{"compound": "Ag2 Ge1 Mg1 O4", "space_group": "Pc, No. 7", "system": "non-spin-polarized", "method": "r²SCAN", "volume [Å³/atom]": 13.8}
{"compound": "In1 Mo2 N1", "space_group": "P63/mmc, No. 194", "method": "r²SCAN", "net moment [μB/atom]": 0.00}
{"compound": "Fe9 Ga7 O24", "space_group": "P1, No. 1", "method": "r2SCAN+U", "bulk modulus [GPa]": 192}
{"compound": "ZrRhCu", "space_group": "Cmcm", "system": "wavelength: 633, thickness: 10", "method": "GGA-PBEsol", "least plasma energy over polarisations [eV]": 3.71, "ratio of the second-greatest to the greatest of the three principal plasma energies": 0.99, "reflectance at 633 nm [%]": 55, "plasmonic quality −ε1/ε2 at 633 nm": 0.00, "lightness L*": 78, "redness a*": 1}
{"compound": "O7 V3", "space_group": "C2/c, No. 15", "system": "gap: own, wavelength: 589, thickness: 200", "method": "r2SCAN+U with independent particles and r2SCAN+U's gap, where absorption reaches 1 per μm", "remark": "0.69 eV above the gap", "photon energy at which absorption reaches 1 per μm [eV]": 1.54}
{"compound": "Gd1 O4 Pd2", "space_group": "I41/a, No. 88", "system": "(101)-oriented surface", "method": "r²SCAN", "surface energy [J/m2]": 1.50}
{"compound": "Au2 Ba1 Sn2", "space_group": "P4/nmm, No. 129", "method": "G0W0 from r2SCAN", "lifetime of electrons at 2 eV by G0W0 [fs]": 11.1, "inelastic mean free path of electrons at 2 eV by G0W0 [nm]": 7.2, "inelastic mean free path of electrons at 5 eV by G0W0 [nm]": 1.6, "lifetime of holes at 2 eV by G0W0 [fs]": 5.9, "inelastic mean free path of holes at 2 eV by G0W0 [nm]": 3.8}
{"compound": "Pd1 Se2 Sn1", "space_group": "R-3m, No. 166", "system": "spin-orbit: if heavy", "method": "Ziman's formula (on r2SCAN's electron-phonon coupling, with PBEsol's spin-orbit correction)", "rise of the phonon-limited resistivity with temperature at 300 K in r2SCAN, with any correction for spin-orbit coupling [% per K]": 0.342}
{"compound": "Ba1 S2 Sn1", "space_group": "P21/c, No. 14", "method": "r2SCAN+rVV10", "bulk modulus [GPa]": 33}
{"compound": "Hf2 O1 Zr1", "space_group": "P63/mmc, No. 194", "method": "r²SCAN", "energy of formation [eV/atom]": -1.30}
{"compound": "S4 Sc6 Zn1", "space_group": "Cmcm, No. 63", "method": "r²SCAN", "resistivity at 300 K of a square wire 8 nm wide in r2SCAN, with any correction for spin-orbit coupling [μΩ cm]": 84.4, "Drude lifetime of the electrons at 300 K in r2SCAN, with any correction for spin-orbit coupling [fs]": 9.5, "phonon-limited resistivity at 77 K by Ziman's formula in r2SCAN, with any correction for spin-orbit coupling [μΩ cm]": 10.58, "plasma energy in r2SCAN, with any correction for spin-orbit coupling [eV]": 2.55, "rise of the phonon-limited resistivity with temperature at 300 K [% per K]": 0.375, "ratio of the highest to the lowest resistivity by direction in r2SCAN, with any correction for spin-orbit coupling": 1.64}
{"compound": "Ga4 Sb2 Sn1 Te1", "space_group": "I-42m, No. 121", "system": "temperature: 600, bands: hse06, doping: 19", "method": "r2SCAN's bands fitted to HSE06's (with spin-orbit coupling)", "band gap of the bands used, in HSE06 with spin-orbit coupling, negative for an overlap [eV]": 0.61}